Compound, Space group, Method, Remark, Mixing energy relative to RbAlBr6 and RbAlCl6 in the P1 structure [meV atom⁻¹]
triclinic RbAlBrCl5, P1, HSE06, doubtful: it includes the strain energy of another functional's geometry, -53.42